Simulation summary

(110)-oriented rutile SnO2 with a bare surface, reaction Sn(OiPr)3* + iPrOH(g) → Sn(OiPr)4* + H* (on O) at a top Sn atom (originally bonded to 5 O), 1.29 nm² cell by RPBE//r2SCAN+rVV10 (remark: not checked against measurements; a state may be metastable; sensitive to the slab's thickness) → ligand uptake energy (negative = exothermic) 0.73 eV
sixfold-coordinated site on the α-AlF3 (01-12) surface, reaction Al* + F* + Hdmae(g) → Al(dmae)* + HF(g) (dmae = 2-dimethylaminoethoxide) at a top Al atom (originally bonded to 6 F), 1.92 nm² cell by HSE06-D3(BJ)//r2SCAN+rVV10 (remark: not checked against measurements) → ligand uptake energy (negative = exothermic) -0.82 eV
ScF3(100) surface at a six-coordinate site, reaction Sc(OCH3)2* + F* + Si(CH3)3(OCH3)(g) → Sc(OCH3)3* + SiF(CH3)3(g) at a top Sc atom (originally bonded to 6 F), 1.62 nm² cell by RPBE//r2SCAN+rVV10 (remark: not checked against measurements) → ligand uptake energy (negative = exothermic) 0.27 eV
BaF2(111) surface, reaction Ba(CH3)* + F* + Al(CH3)3(g) → Ba(CH3)2* + AlF(CH3)2(g) at a top Ba atom (originally bonded to 7 F), 1.48 nm² cell by HSE06-D3(BJ)//r2SCAN+rVV10 (remark: not checked against measurements) → ligand uptake energy (negative = exothermic) 1.00 eV
InF3(01-12) surface, reaction In(OH)2* + F* + H2O(g) → In(OH)3* + HF(g) at a top In atom (originally bonded to 6 F), 1.17 nm² cell by r2SCAN+rVV10 (remark: not checked against measurements) → ligand uptake energy (negative = exothermic) 0.12 eV
(110)-oriented rutile TiO2 with a bare surface, reaction Ti* + CH3SH(g) → Ti(SCH3)* + H* (on O) at a top Ti atom (originally bonded to 5 O), 1.15 nm² cell by rev-vdW-DF2//r2SCAN+rVV10 (remark: not checked against measurements; sensitive to the slab's thickness) → ligand uptake energy (negative = exothermic) -1.05 eV
ZrF4 in amorphous form, reaction Zr(C2H5)3* + F* + Zn(C2H5)2(g) → Zr(C2H5)4* + ZnF(C2H5)(g) at a top Zr atom (originally bonded to 6 F), 1.39 nm² cell by rev-vdW-DF2//r2SCAN+rVV10 (remark: not checked against measurements; one site of one small amorphous model) → ligand uptake energy (negative = exothermic) 1.70 eV
CoCl2(10-14) with one added CoCl2 unit, reaction Co(THF)* + THF(g) → Co(THF)2* at the added Co atom (originally bonded to 4 Cl), 1.49 nm² cell by r2SCAN+rVV10 (remark: not checked against measurements) → ligand uptake energy (negative = exothermic) -0.87 eV
(111) surface of β-PbF2, reaction Pb(HCOO)* + F* + HCOOH(g) → Pb(HCOO)2* + HF(g) at a top Pb atom (originally bonded to 7 F), 1.35 nm² cell by RPBE//r2SCAN+rVV10 (remark: not checked against measurements; may include a rearrangement of the surface) → ligand uptake energy (negative = exothermic) 0.97 eV
GaF3(01-12) surface at a six-coordinate site, reaction Ga(HCOO)* + F* + HCOOH(g) → Ga(HCOO)2* + HF(g) at a top Ga atom (originally bonded to 6 F), 2.01 nm² cell by rev-vdW-DF2//r2SCAN+rVV10 (remark: not checked against measurements; a state may be metastable) → ligand uptake energy (negative = exothermic) -0.32 eV
NiCl2(10-14) with one added NiCl2 unit, reaction Ni* + THF(g) → Ni(THF)* at the added Ni atom (originally bonded to 4 Cl), 1.44 nm² cell by r2SCAN+rVV10 (remark: not checked against measurements) → ligand uptake energy (negative = exothermic) -1.46 eV
SnF4(001) surface, reaction Sn(OCH3)2* + F* + Si(CH3)3(OCH3)(g) → Sn(OCH3)3* + SiF(CH3)3(g) at a top Sn atom (originally bonded to 6 F), 1.65 nm² cell by RPBE//r2SCAN+rVV10 (remark: not checked against measurements) → ligand uptake energy (negative = exothermic) -0.13 eV
NiF2(110) surface, reaction Ni* + F* + Ga(NMe2)3(g) → Ni(NMe2)* + GaF(NMe2)2(g) at a top Ni atom (originally bonded to 5 F), 1.20 nm² cell by ωB97M-V//r2SCAN+rVV10 (remark: not checked against measurements) → ligand uptake energy (negative = exothermic) 0.69 eV
fluorinated (-111) surface of monoclinic HfO2 with 18.3 F atoms per nm², reaction Hf(CH3CN)* + CH3CN(g) → Hf(CH3CN)2* at a top Hf atom (originally bonded to 6 F; already out on the surface, 6.3 Å from its lattice site), in a rebuilt form of the surface, 1.31 nm² cell by ωB97M-V//r2SCAN+rVV10 (remark: not checked against measurements; the surface has many rebuilt forms, and lower ones may exist; the surface is metastable, as it has a lower form) → ligand uptake energy (negative = exothermic) -1.63 eV
HfF4 in amorphous form, reaction Hf(Me2amd)* + F* + H(Me2amd)(g) → Hf(Me2amd)2* + HF(g) (Me2amd = N,N'-dimethylacetamidinate) at a top Hf atom (originally bonded to 6 F), 1.39 nm² cell by RPBE//r2SCAN+rVV10 (remark: not checked against measurements; a state may be metastable; one site of one small amorphous model) → ligand uptake energy (negative = exothermic) 2.27 eV
LaCl3(10-10) surface, reaction La(THF)* + THF(g) → La(THF)2* at a top La atom (originally bonded to 8 Cl), 1.96 nm² cell by r2SCAN+rVV10 (remark: not checked against measurements; a state may be metastable) → ligand uptake energy (negative = exothermic) -0.54 eV